{"compound": "Mg3ZnSeTe3", "space_group": "Cm, monoclinic", "system": "(100)-plane biaxial strain: +1.5%", "method": "DFT (PBEsol)", "lowest q = 0 optical phonon frequency ν_opt (minus sign if imaginary) [1/cm]": 39.05}
{"compound": "TaTiSiC3", "space_group": "P3m1, trigonal", "method": "r2SCAN meta-GGA", "volume [A^3/atom]": 13}
{"compound": "Mg2ZnO3", "space_group": "I4/mmm, tetragonal", "method": "PET-OMAD-S (machine-learned potential)", "average lattice thermal conductivity at 300 K [W/(m·K)]": 14.11, "κ_L perpendicular to c at 300 K [W/(m·K)]": 15.90, "c-axis κ_lat at 300 K [W/(m·K)]": 10.52, "average κ_L at 300 K (isotopically pure) [W/(m·K)]": 14.54}
{"compound": "InGaZnO4", "space_group": "R3m, rhombohedral", "system": "(10-10)-plane biaxial strain: -1%", "method": "SOGGA11", "E_strained − E_unstrained [meV per atom]": 1.844, "⟨σ_∥⟩ (tension positive) [GPa]": -2.041}
{"compound": "Mg2Zn2S3Te", "space_group": "R3m, rhombohedral", "method": "DFT (PBEsol)", "volume [A^3/atom]": 23}
{"compound": "MgHgZn3S5", "space_group": "R3m", "method": "r2SCAN meta-GGA", "direction-averaged hole mass m_h (harmonic mean) [m₀]": 0.551}
{"compound": "La2TeSeHF", "space_group": "Imm2, orthorhombic", "method": "HSE06 hybrid DFT", "average bond length from F to its 3 closest atoms [Å]": 2.436}
{"compound": "TaIrRhAl", "space_group": "I-4m2", "method": "PBEsol+DMFT", "maximum dynamically screened moment of a d shell in the paramagnetic state [Bohr magnetons]": 0.035, "maximum instantaneous local moment of a d shell [Bohr magnetons]": 1.200, "quasiparticle mass renormalisation": 1.028}
{"compound": "AuRhO2", "space_group": "R-3m", "method": "HLE17", "electron effective mass m* [m₀]": 0.54}
{"compound": "Ba2SrSc4O9", "space_group": "R-3m, rhombohedral", "method": "TM", "volume [A^3/atom]": 14}
{"compound": "ordered Si0.5Ge0.1Sn0.4", "space_group": "I-4m2, tetragonal", "system": "at 8 GPa", "method": "DFT (PBEsol)", "lowest q = 0 optical phonon frequency ν_opt (minus sign if imaginary) [1/cm]": 37.98}
{"compound": "AgNbMoAl", "space_group": "P4mm", "method": "MACE-MPA-0 (machine-learned potential)", "remark": "without LO-TO splitting", "maximum zone-center phonon frequency (no LO-TO splitting) [1/cm]": 218}
{"compound": "ordered Ba0.5Sr0.5Te", "space_group": "R3m, rhombohedral", "method": "DFT (PBEsol)", "remark": "without LO-TO splitting", "maximum zone-center phonon frequency (no LO-TO splitting) [1/cm]": 142}
{"compound": "CdInPS", "space_group": "R3m, rhombohedral", "system": "[0001] axis strained uniaxially by -2.4%", "method": "DFT-LDA", "computed bandgap energy [eV]": 0.6}
{"compound": "CsCa2TaO5", "space_group": "Immm, orthorhombic", "system": "in the unit cell of RbCa2TaO5", "method": "DFT (PBEsol)", "remark": "without LO-TO splitting", "maximum zone-center phonon frequency (no LO-TO splitting) [1/cm]": 726}
{"compound": "MnFe7", "space_group": "Fm-3m, cubic", "method": "DFT-LDA", "computed bandgap energy [eV]": 0.0}
{"compound": "Ga4P2AsSb", "space_group": "I-42m, tetragonal", "method": "DFT (PBEsol)", "shear sound speed (polycrystalline) [km s⁻¹]": 2.970, "θ_D from elastic constants [K]": 346.8}
{"compound": "MnCo3B2", "space_group": "Fmm2", "method": "r2SCAN meta-GGA", "magnetic moment per atom [μ_B/atom]": 1.1}
{"compound": "Mn2FeNi9", "space_group": "P-3m1, trigonal", "method": "MACE-MPA-0 (machine-learned potential)", "volume [A^3/atom]": 11}
{"compound": "MgZnCd5Te7", "space_group": "Cm, monoclinic", "method": "PET-OMat-S (machine-learned potential)", "θ_D from elastic constants [K]": 165.2}
{"compound": "MgSc2Rh", "space_group": "P4mm", "system": "at 6 GPa", "method": "CHGNet 0.3.0 (machine-learned potential)", "volume [A^3/atom]": 19}
{"compound": "wurtzite GaN", "space_group": "P6_3mc, hexagonal", "method": "DFT (PBEsol)", "lowest q = 0 optical phonon frequency ν_opt (minus sign if imaginary) [1/cm]": 137.9}
{"compound": "Zr3CuGa5", "space_group": "P-62m", "method": "HSE06 hybrid DFT", "density of states N(E) averaged over approximately E_F ± 0.2 eV [states/eV per atom]": 0.476}
{"compound": "TiCo2Al2", "space_group": "I4/mmm, tetragonal", "method": "DFT (PBEsol)", "magnetic moment per atom [μ_B/atom]": 0.5}